DFT results

formula, space group, case, method, remark, result
Y3Sc2In3N8, Cm, "neutral N vacancy (site 4 of 8), 32-atom cell, from the pure elements", optB88-vdW, doubtful: it includes the strain energy of another functional's geometry, energy of formation 3.0 eV
Y₄Ge₂N, "I4/mmm, no. 139", "As replacing Ge, 1 in 10", DFT-LDA, -, density of electronic states g(E) within roughly 0.4 eV on either side of the Fermi level 0.621 states/eV per atom
In₄Ti₅, -, "film with its surfaces parallel to the (110) planes, about 7 Å thick", r2SCAN meta-GGA, -, density of electronic states g(E) within roughly 0.2 eV on either side of the Fermi level 1.126 states/eV per atom
Au₂Nb₃, "I4/mmm, no. 139", "Ca replacing Au, 1 in 10", DFT (PBEsol), -, substitution energy 1.2 eV